Computed values

| compound | space group | method | remark | mixing energy relative to Sr2AlTaO6 and Pb2AlTaO6 in the Fm-3m structure [meV/atom] |
|---|---|---|---|---|
| SrPbAlTaO6 | F-43m, #216 | DFT (LDA) | doubtful: it includes the strain energy of another functional's geometry | -0.178 |